When N1 Pt1 V2 in P6$_{3}$/mmc, hexagonal is calculated with r2SCAN, the reflection dip wavelength λ$_{dip}$ is 690 nm and the reflectivity at the dip wavelength is 60 %.
When Na3Nd2YTe6 in C2/m is calculated with r²SCAN+rVV10, the energy separation between the two highest valence bands is 0.00 eV.
We ran r2SCAN on Pd3Pb in Pm-3m and found that its number of electrons in occupied 4d states per Pd atom is 9.4, its barycentre of the filled part of the Pd 4d band referenced to the Fermi energy is -2.38 eV, its number of electrons in occupied 6s states per Pb atom is 1.6, its barycentre of the filled part of the Pb 6s band referenced to the Fermi energy is -8.52 eV, its number of electrons in occupied 6p states per Pb atom is 2.3 and its barycentre of the filled part of the Pb 6p band referenced to the Fermi energy is -3.86 eV.
When Au1 Pd1 Y2 in P2$_{1}$/m, monoclinic is calculated with r2SCAN, the imaginary part of the dielectric constant due to interband transitions at 3 eV is 6.7 and the imaginary part of the dielectric constant due to interband transitions at 5 eV is 5.3.